Calculated properties

According to r²SCAN+SOC, a Va_V^0 center (site 3 of 5) in Ir1 Mo1 V14 [No. 123] (32-atom simulation cell) has a mean density of states in a window of roughly ±0.4 eV centred on EF of 1.192 states/eV per atom. At the BEEF-vdW level, a neutral Zr vacancy (next to 3 C) in Zr3InCN [P-3m1] (36-atom cell) shows a mean density of states in a window of roughly ±0.4 eV centred on EF of 0.451 states/eV per atom. According to LDA, a Cu_i^0 center in I3 O1 W1 [No. 136] (40-atom simulation cell) has a mean density of states in a window of roughly ±0.4 eV centred on EF of 0.707 states/eV per atom. According to r²SCAN+SOC, TiNb2C2 [C2/c] has a mean density of states in a window of roughly ±0.4 eV centred on EF of 0.499 states/eV per atom. At the r²SCAN+D3(BJ) level, an Au_Rh center in Mo1 Nb1 Rh1 Ta1 [No. 216] (site fraction 1/8) shows a mean density of states in a window of roughly ±0.4 eV centred on EF of 0.833 states/eV per atom. According to HSE06, C3 Hf1 Nb1 Ta1 [No. 99] has a mean density of states in a window of roughly ±0.4 eV centred on EF of 0.245 states/eV per atom. According to HSEsol, Ni12 W1 Zn3 [No. 123] has a mean density of states in a window of roughly ±0.4 eV centred on EF of 0.290 states/eV per atom, a spin polarisation near the Fermi level of -28.12 % and a maximum atom-resolved spin moment of 0.625 Bohr magnetons. At the r2SCAN level, a Vac_Ir^0 center (site 2 of 2) in Al4 Cu1 Ir3 [No. 123] (32-atom simulation cell) shows a mean density of states in a window of roughly ±0.4 eV centred on EF of 0.217 states/eV per atom.